## Ga_Ru substitutional defect in amorphous Ru50Zr50, sample mean, one value per site
PBEsol on r²SCAN geometries results
remark: not checked against measurements; a learned potential made the glass; some hops differ from the host atom's; sites were chosen for an easy hop of the host's atom
binding energy to a neighboring Ru vacancy (positive = attractive): -0.09 eV

## CH3N(CH)CH3 adsorbed on Al-terminated D023-ZrAl3(110)
rev-vdW-DF2 results
smallest bond length between C of the adsorbate and Al of the surface: 1.97 angstrom
smallest bond length between C of the adsorbate and Zr of the surface: 2.59 angstrom
smallest bond length between N of the adsorbate and Al of the surface: 1.97 angstrom
longest C-N bond length in the adsorbate: 1.52 angstrom

## PdSi (Pnma), free-standing 0.56 nm thick (100) film, 8 atomic layers, both faces Si-terminated and cut 0.97 Å above the next Pd layer
RPBE on rescaled r²SCAN geometries results
density of states at the Fermi level: 0.516 states/(eV atom)

## cubic rocksalt (B1) GaN with magnesium and germanium substituting 25% and 25% of the cations, respectively, unstressed, disorder represented by a single Ga24Mg12Ge12N48 quasirandom cell
r²SCAN+rVV10 results
effective coordination number (ECN) of N: 5.7
mean bond length of nitrogen atoms: 2.096 angstrom